formula  system  theory  remark  log10(net TOF / s⁻¹) at 150 °C, without competing reactions  log10(net TOF / s⁻¹) at 250 °C, without competing reactions  log10(net TOF / s⁻¹) at 350 °C, without competing reactions
bare Cu(111)  reaction Hf(NMe2)4 → C8H23HfN4* + H* (by C-H scission; Hf(NMe2)4 = tetrakis(dimethylamido)hafnium) at a full inhibitor layer of 1,3-diisopropylimidazol-2-ylidene (bound by IiPr → IiPr*; 1.3 per nm²), less one molecule per cell,, 1.48 nm² cell, gas at 10 Pa  transition-state theory on optB88-vdW//r²SCAN+rVV10  not checked against measurements; an unconfirmed saddle; assumes that the H is carried off; no path to this product was searched; with estimated vibrations  0.6  -0.5  -1.3